Simulation summary

Q: What does transition-state theory on r2SCAN+rVV10 give for the reaction O-H* + PH3 → O-PH2* + H2 on methylated amorphous SiO2 with 2.8 × 10¹⁴ Si-CH3/cm² and 1.4 × 10¹⁴ OH/cm² (SiOCH model) (1.45 nm² supercell, gas pressure 10 Pa) (remark: this method missed its lab check on sticking probabilities; one patch of a glass that a learned potential made; the slab may have a lower form)?
A: The log10(r_net / s⁻¹) per site at 150 °C, competing reactions neglected is -29.5, the log10(r_net / s⁻¹) per site at 250 °C, competing reactions neglected is -23.6, the log10(r_net / s⁻¹) per site at 350 °C, competing reactions neglected is -19.6 and the log10(r_net / s⁻¹) per site at 450 °C, competing reactions neglected is -16.7.

Q: What does transition-state theory on rev-vdW-DF2//r2SCAN+rVV10 give for the reaction [CH3S]* + Ru(tmm)(CO)3 → [CH3S]Ru(tmm)(CO)2* + CO (Ru(tmm)(CO)3 = tricarbonyl(trimethylenemethane)ruthenium) at a full inhibitor layer of methanethiol (bound by MeSH → CH3S* + ½ H2; 6.3 per nm²) on Ru (0001), bare (1.57 nm² supercell, gas pressure 10 Pa) (remark: not checked against measurements; an unconfirmed saddle; the separated products may be too high; with estimated vibrations)?
A: The log10(r_net / s⁻¹) per site at 150 °C, competing reactions neglected is -21.6, the log10(r_net / s⁻¹) per site at 250 °C, competing reactions neglected is -17.7 and the log10(r_net / s⁻¹) per site at 350 °C, competing reactions neglected is -15.0.

Q: What does transition-state theory on HSE06-D3(BJ)//r2SCAN+rVV10 give for the reaction N-[C4H8O]* + Hf(NEtMe)4 → N-Hf(NEtMe)3* + [C4H8O]NEtMe* (Hf(NEtMe)4 = tetrakis(ethylmethylamido)hafnium) at a full inhibitor layer of butanal (bound by butanal → C4H8O*; 0.9 per nm²) on amorphous Si3N4 film surface with NH2 and NH site densities of 4.3 and 4.3 nm⁻², respectively (1.16 nm² supercell, gas pressure 10 Pa) (remark: not checked against measurements; an unconfirmed saddle; crowded by its periodic images; its edge-sharing tetrahedra may be unusually reactive; one patch of a glass that a learned potential made; the product can fall back, so it assumes a further step that takes 1 s; the slab has a lower form; with estimated vibrations)?
A: The log10(r_net / s⁻¹) per site at 150 °C, competing reactions neglected is -24.1, the log10(r_net / s⁻¹) per site at 250 °C, competing reactions neglected is -20.5 and the log10(r_net / s⁻¹) per site at 350 °C, competing reactions neglected is -18.1.